According to r²SCAN+rVV10, a 2D sheet of trigonal Li2ReBr6 (P-31m) (number of layers: 2) (remark: not the ground state) has an average nearest-neighbor distance of 2.561 Å, a thickness excluding van der Waals radii of 9.179 Å and a mean layer spacing of 6.240 Å. At the HSE level, a (1 0 0) slab of orthorhombic MgZnSe2 (Pmn21) (d_slab = 8.2 Å) shows a computed energy gap of 3.33 eV. According to PET-OMAD-S (machine-learned potential), monoclinic Pb4Ge2TeSe5 (C2/m) (remark: doubtful: the cell and its end members may not have kept one structure) has an enthalpy of mixing ΔH_mix from the Immm end members Pb2GeTe3 and Pb2GeSe3 of 0.792 meV per atom. According to r²SCAN+SOC, a (1 1 0) slab of tetragonal Ti2W (I4/mmm) (d_slab = 11.3 Å) has a work function of 4.61 eV.